* EuFHO (C2/m): r2SCAN meta-GGA site-projected magnetic moment of Eu 6.70 Bohr magnetons
* CuF6Hf (Fm-3m): r2SCAN meta-GGA site-projected magnetic moment of Cu 0.82 Bohr magnetons
* UNpFeIr (F-43m): r2SCAN meta-GGA site-projected magnetic moment of U 1.21 Bohr magnetons, site-projected magnetic moment of Np 3.02 Bohr magnetons, site-projected magnetic moment of Fe -2.68 Bohr magnetons, site-projected magnetic moment of Ir -0.25 Bohr magnetons
* Cr2Rb5S6 (C2/c): r2SCAN+rVV10 site-projected magnetic moment of Cr 2.23 Bohr magnetons